We ran rev-vdW-DF2 on the CN* adlayer on Ni–Si-terminated NiSi(010) (cell axes b < a < c) (surface cell area 1.16 nm²) and found that its work function Φ at 7.8 nm⁻² is 6.62 eV and its mean Bader charge per adsorbate at 7.8 per nm² is -0.81 e. When the reaction O-H* + MoO2Cl2 → O-MoO2Cl* + HCl at a full inhibitor layer of iodoethane (bound by EtI + H* → C2H5* + HI; 4.5 per nm²), less one molecule per cell, on OH-terminated amorphous Al2O3 (7.2 OH nm⁻²) (1.11 nm² supercell, gas pressure 10 Pa) is calculated with transition-state theory on optB88-vdW//r2SCAN+rVV10 (remark: not checked against measurements; one patch of a glass that a learned potential made; the slab has a lower form; with estimated vibrations), the Arrhenius activation energy at 400 °C, relative to the adsorbed state is 0.63 eV, the decadic logarithm of the rate coefficient in s⁻¹ for reaction out of the adsorbed state at 400 °C is 8.3, the log10(k_−1/s⁻¹) for the reverse step at 400 °C is 9.4 and the log10 of the probability of reaction per gas-surface collision at 400 °C is -1.7. When the gas-phase dissociation Ga(OiPr)⁺ → Ga⁺ + OiPr is calculated with ωB97M-V//ωB97X-D3(BJ) (remark: not checked against measurements), the D(0 K) is 1.16 eV. When a Ga atom (neighbours O at 1.84, 1.85, 1.85 and 1.95 Å; nearest metal In at 3.13 Å) in amorphous ternary oxide containing indium and gallium in a mole ratio of 2 to 1 (undefected host, quenched structure no. 2) is calculated with r2SCAN (remark: not checked against measurements; a learned potential made the glass), the initial-state gallium 1s core-electron binding energy minus its mean value in the film without defects is 0.05 eV. When single-atom Pd on a free-standing graphene monolayer with a C divacancy is calculated with RPBE on r2SCAN+rVV10 geometries (remark: not checked against measurements; leaving the opening costs more), the ΔE‡ for passage through the sheet, relative to the landing site is 0.18 eV. When a freestanding 2.32-nm-thick (100)-oriented thin film of copper (Fm-3m) (13 monolayers) is calculated with r2SCAN, the g(E_F), electronic density of states per atom at the Fermi level is 0.277 states/(eV atom). We ran r2SCAN+rVV10 on tetragonal (P42/nmc) ZrO2 with La on 12.5% of the cation sites and compensating vacancies on 3.12% of the O sites, with the dopants clustered on neighbouring sites (fully relaxed Zr28La4O62 supercell) (remark: not checked against measurements; the tetragonal cell is distorted, and is tetragonal only on average; the atoms moved further after the cell was relaxed, which leaves some stress) and found that its smallest pseudocubic lattice constant is 5.154 Å, its intermediate-length cell edge in the pseudocubic setting is 5.165 Å and its longest pseudocubic axis is 5.234 Å. We ran PBEsol on HSE06 geometries on a Sb dopant on a N site (Sb_{N}) in gallium nitride (charge +1, spin 1/2, about C1 symmetry, nucleus: Ga with 3 N at 1.91 to 1.94 Å and 1 Sb at 2.42 Å, 2.42 Å from the atom with the most spin) (remark: the isotropic part lacks core polarization) and found that its isotropic hf interaction constant a of ⁶⁹Ga is -20.5 MHz and its dipolar hyperfine coupling T(⁶⁹Ga) (A∥ = A_iso + 2T) is 10.0 MHz. When a free-standing (010) film of 6 cation layers cut from antipolar orthorhombic (Pbca) HfO2 (indexed on a 10.0 × 5.2 × 5.0 Å cell, at -3% biaxial strain, bare) is calculated with one-shot HSE06 on r2SCAN+rVV10 orbitals and geometries (remark: not checked against measurements; the k-mesh can miss a band edge), the average bulk-based EA of the two surfaces is 2.92 eV. When the gas-phase dissociative electron attachment e⁻ + SiH2(OiPr) → SiH(OiPr)⁻ + H is calculated with ωB97M-V//ωB97X-D3(BJ) (remark: not checked against measurements), the E_th (thermochemical, 0 K) is 1.89 eV. We ran r2SCAN+rVV10 on Ca/Ta co-substituted wurtzite AlN with cation-site fractions of 4.17% Ca and 2.08% Ta (unstressed, one Al45Ca2TaN48 SQS, +P to −P along the lowest unconstrained path located, 48 f.u. switched) (remark: not checked against measurements) and found that its ferroelectric switching barrier is 86.3 meV per formula unit. When an O dopant on a C site (O_{C}) in 3C-silicon carbide (F-43m) ([defect] = 1×10²⁰ cm⁻³, q = +2, ignoring scattering from mobile carriers) is calculated with r2SCAN + T-matrix and Boltzmann transport (remark: this method missed its lab check on dopants that give free carriers; the defect's scattering is probably a little low; may not be converged in the phonon mesh), the thermal conductivity (lattice part, 200 K) is 444 W m⁻¹ K⁻¹, the thermal conductivity (lattice part, 400 K) is 224 W m⁻¹ K⁻¹ and the thermal conductivity (lattice part, 600 K) is 153 W m⁻¹ K⁻¹. When CHCCHCHC(ads) → CHCHC(ads) + CHC(ads) on ε-TaN(10-11) (N termination) is calculated with rev-vdW-DF2 (remark: not checked against measurements), the reaction energy for separately adsorbed reactants and products is -0.20 eV. When MoCl5 adsorbed on a full inhibitor layer of trimethoxy(propyl)silane (bound by Si(nPr)(OMe)3 → SiC5H13O2* + CH3O*; 1.3 per nm²) on clean C54-TiSi2(001) (1.57 nm² supercell) is calculated with r2SCAN+rVV10 (remark: the inhibitors move aside, over an unknown barrier; the slab has a lower form), the d(Cl_ads–Ti_surf), shortest is 2.51 Å, the d(Mo_ads–Si_surf), shortest is 2.53 Å and the Δz of the precursor's Mo from the undisturbed layer's top heavy atom, positive above it is -1.9 Å. When the transition state in the aqueous cleavage of the W-O bond of WO2(OH)-OWO2OH (a cluster model of WO3) by water (3 further explicit waters, in pure water, hydrolysis; at this point: W-O breaks) is calculated with ωB97M-V/SMD//B3LYP-D4, the W-O Wiberg bond order (bond to the leaving group) is 0.08, the intrinsic atomic orbital partial charge on the central tungsten atom is 2.13 e and the partial charge on the leaving oxygen from intrinsic atomic orbital analysis is -0.80 e. We ran ωB97M-V/SMD//B3LYP-D4 with no outer waters on the aqueous-phase complex formation step [Cu(H2O)4]⁺ + Br⁻ ⇄ [CuBr(H2O)3] + H2O (remark: this method missed its lab check; the method's mean absolute error on like measurements is 8.1 log units) and found that its lg K for complex formation at 25 °C is 9.8 and its standard-state reaction Gibbs free energy (25 °C) is -55.8 kJ/mol. We ran ωB97M-V//ωB97X-D3(BJ) on gaseous OsS3⁻ (anion of: osmium trisulfide) and found that its multiplicity of the most stable spin state is 2. When one impact of a neutral 8 eV He atom on bare W(100) surface (perpendicular impact on a slab at 0 K, lateral offsets of 1.45 and 1.70 Å from two uppermost W atoms, depth positive below the highest host atom and negative above) is calculated with r2SCAN molecular dynamics (remark: one trajectory, not a mean), the kinetic energy (KE) of the substrate atoms at a simulation time of 99.8 fs is 0.24 eV. We ran PBEsol on F_i in an a-HfO2 stack between TiN(001) electrodes with 5.2 O/nm² in excess (N = 8.6×10¹³ cm⁻², inside the electrode at 2.3 Å from interface 1) (remark: one site in one model; the defect moves or rebonds away from this site; only metastable here; includes a wider rearrangement of the stack; another form of the defect shifts it differently; only its sign was checked against measurements) and found that its change in electron barrier height, ΔΦ_B,n (positive = higher EWF) is -0.17 eV. We ran ωB97M-V/SMD//B3LYP-D4 with no outer waters on [Ga(C3H7NO2)(OH)(H2O)4]²⁺ dissolved in water (octahedral, singlet, ligand bound by 1 carboxyl O, protonated at amine N; ligand, in any protonation state: β-alaninate) and found that its net atomic charge of gallium from intrinsic atomic orbitals is 1.34 e, its intrinsic atomic orbital charge on the β-alaninate ligand is 0.33 e, its IAO group charge averaged over the water ligands is 0.21 e, its net IAO charge on coordinated hydroxide is -0.50 e and its IAO charge on the most positive H is 0.448 e. When Ni(CH3N(CH3)CH2C(CH3)O)(dmap) adsorbed on Ni-terminated δ-Ni2Si(100) (axes b < a < c) (dmap: 1-dimethylamino-2-propoxide) is calculated with rev-vdW-DF2 (remark: this method missed its lab check), the ΔE_f (vs. Ni(s), CH4(g), H2O(g), NH3(g), H2(g)) is 6.83 eV. When rock-salt MgO with 4 Ca for Mg in 16 formula units (one quasi-random cell, stress-free, space group P1, pseudocubic axes a ≤ b ≤ c) is calculated with LDA (remark: not checked against measurements), the lattice parameter a is 4.310 Å, the lattice parameter b is 4.311 Å, the length of lattice vector c is 4.344 Å, the formula-unit volume is 20.18 Å3 and the maximum lattice angle deviation from 90° is 0.2 degrees. When the gas-phase addition reaction of WOCl4 with NH3 giving W(NH2)(OH)Cl4 is calculated with PBE0-D3(BJ)//ωB97X-D3(BJ) (remark: not checked against measurements), the ΔH‡(298 K) relative to separated reactants on the singlet surface is 112.3 kJ/mol. We ran RPBE//rev-vdW-DF2 on Co/Si-terminated CoSi2(110) with adsorbed CH3CH2CH2CH2 (remark: the same calculation in rev-vdW-DF2 missed its lab check) and found that its formation energy relative to CH4(g) and H2(g) is 3.06 eV. We ran rev-vdW-DF2 on CF3C(O)CC(CF3)O adsorbed on Al-terminated θ-CuAl2(001) (remark: this method missed its lab check) and found that its formation energy with H2O(g), CH4(g), HF(g) and H2(g) as reference species is 7.28 eV. We ran HSE06 on a F dopant on an O site complexed with a Li dopant on a Ga site (F_{O}–Li_{Ga}) in β-gallium oxide (C2/m) (most favourable atomic arrangement for each defect charge) (remark: the supercell may bias an open shell's anisotropy; not checked against measurements) and found that its lowest eigenvalue of the elastic dipole tensor in charge state +1, with the Fermi level at the VBM (positive for lattice expansion) is -1.6 eV, its intermediate principal component of the defect elastic dipole in charge state +1, Fermi energy at the valence-band maximum, positive for a defect that expands the host is 3.4 eV and its maximum principal elastic dipole, charge +1, E_F − E_VBM = 0 (positive for expansion) is 7.0 eV. When the surface reaction CCF_ads → CF_ads + C_ads over Ir(111) is calculated with optB88-vdW//rev-vdW-DF2 (remark: not checked against measurements), the reaction energy for separately adsorbed reactants and products is -1.00 eV. We ran transition-state theory on rev-vdW-DF2//r2SCAN+rVV10 on MoO2Cl2 adsorbed on a full inhibitor layer of ethanol (bound by EtOH + OH* → C2H5O* + H2O; 3.4 per nm²), less one molecule per cell, on OH-terminated amorphous SiO2 (4.1 OH nm⁻²) (1.45 nm² supercell) (remark: not checked against measurements; one patch of a glass that a learned potential made; the slab has a lower form; with estimated vibrations) and found that its log10(k_des/s⁻¹) for molecular desorption at 250 °C is 12.1. When the gas-phase dissociation SiH2(NMe2)⁻ → SiH2 + NMe2⁻ is calculated with ωB97M-V//ωB97X-D3(BJ) (remark: not checked against measurements), the D(0 K) is 3.56 eV. When slip by 1/6[11-2] on (111) in Ge (Fd-3m) (in the glide set, under 3% compressive strain along the plane's normal, counting the work against that constant stress) is calculated with r2SCAN (remark: not checked against measurements), the unstable SFE with out-of-plane relaxation only is 1816 mJ/m², the fractional slip displacement at the energy maximum, relaxed only along the plane normal is 0.5, the ideal shear strength (atoms relaxed only normal to the slip plane) is 25.30 GPa and the generalized stacking fault energy (GSFE) at the end of the slip path, relaxed only normal to the fault plane is 102 mJ/m². We ran r2SCAN+rVV10 on gadolinium-doped ZrO2 in the polar Pca2_1 phase, Gd on 6.25% of cation sites with compensating V_O on 1.56% of O sites ((001)-oriented film at -3% epitaxial strain, biaxial, one Zr30Gd2O63 special quasirandom structure, uniform switching in which polar layers become spacers and vice versa) (remark: this method missed its lab check; real films switch at far lower fields) and found that its ideal coercive field from the steepest point of the switching energy profile, forward is 9.8 MV/cm and its intrinsic coercive field from max. dE/dP along the path, backward switching is 6.4 MV/cm. When wurtzite-structure Al0.67Sc0.33N with 8.33% of its cation sites occupied by Ga ((0001) film, +1% biaxial strain, one Al28Sc16Ga4N48 SQS, single-domain) is calculated with r2SCAN+rVV10 (remark: this method missed its lab check), the clamped-film piezoelectric coefficient d33,f along the film normal is 15.13 pm/V.